Calculated properties

According to r²SCAN (VASP, relaxed, k points: 4), a substitutional gallium impurity at the a-Ti0.50(Si,Ge)0.50-on-Si0.5Ge0.5 contact (sample 3, atomic plane 3, Si site 1, first shell of 2 Ge and 2 Si) has a segregation energy from the bulk of -0.381 eV, a shift of the electron barrier of 0.235 eV and a volume added by the dopant of -2.86 Å³.